First-principles data

[DD-r2SCAN] IGZO in P2/m, defect pair of a Hf-for-In substitution and F at an interstitial site, ordered-cation cell, In site, coordination number 6 (O), d_avg = 2.19 Å, M = 1 μB (q = +1), M = 0 μB (q = 0), metastable at q = +1 (remark: one vibration describes it poorly; from an extrapolated curve; such values missed their lab check): S (q = +1, from the q = 0 geometry) = 50
[r2SCAN] alpha-Al2O3 in R-3c, C on Al's site next to a vacancy of O, net spin 1 μB at charge +2 and 0 μB at charge +1 (remark: one charge is never the lowest (negative U); a lower electronic state was found; one vibration describes it poorly; such values missed their lab check): S (q = +2, from the q = +1 geometry) = 21, effective harmonic phonon energy of the q = +2 potential energy curve in the +2/+1 configuration coordinate diagram = 95 meV, S (q = +1, from the q = +2 geometry) = 53, effective harmonic phonon energy of the q = +1 potential energy curve in the +2/+1 configuration coordinate diagram = 57 meV, spectral width of the emission at T = 0 K (e⁻ capture, initial q = +2) = 0.58 eV
[DD-r2SCAN] monoclinic HfO2 in P21/c, interstitial Ni, net spin 1 μB at charge +1 and 0 μB at charge 0 (remark: a lower electronic state was found; one vibration describes it poorly; such values missed their lab check): S (q = +1, from the q = 0 geometry) = 79, effective harmonic phonon energy of the q = +1 potential energy curve in the +1/0 configuration coordinate diagram = 21 meV, S (q = 0, from the q = +1 geometry) = 79, effective harmonic phonon energy of the q = 0 potential energy curve in the +1/0 configuration coordinate diagram = 23 meV
[DD-r2SCAN] α-quartz SiO2 in P3221, vacancy of O next to interstitial H, net spin 0 μB at charge +1 and 1 μB at charge 0 (remark: one charge is never the lowest (negative U); one vibration describes it poorly; from an extrapolated curve; such values missed their lab check): S (q = 0, from the q = +1 geometry) = 230
[DD-r2SCAN] ordered Hf0.5Zr0.5O2 in Pc, C-for-O substitution, O site, CN = 1 Hf + 2 Zr, ⟨d⟩ = 2.11 Å, M = 0 μB (q = 0) and 1 μB (q = -1), metastable geometry for q = -1 (remark: one charge is never the lowest (negative U); a lower electronic state was found; one vibration describes it poorly; such values missed their lab check): S (q = 0, from the q = -1 geometry) = 24, effective harmonic phonon energy of the q = 0 potential energy curve in the 0/-1 configuration coordinate diagram = 54 meV, effective harmonic phonon energy of the q = -1 potential energy curve in the 0/-1 configuration coordinate diagram = 35 meV
[HISS] monoclinic ZrO2 in P21/c, C on O's site, on the O site with 4 Zr neighbours at a mean 2.21 Å, net spin 0 μB at charge 0 and 1 μB at charge -1, in a metastable form at charge 0 (remark: one charge is never the lowest (negative U); a lower electronic state was found; one vibration describes it poorly; such values missed their lab check): S (q = 0, from the q = -1 geometry) = 30, effective harmonic phonon energy of the q = 0 potential energy curve in the 0/-1 configuration coordinate diagram = 51 meV, effective harmonic phonon energy of the q = -1 potential energy curve in the 0/-1 configuration coordinate diagram = 40 meV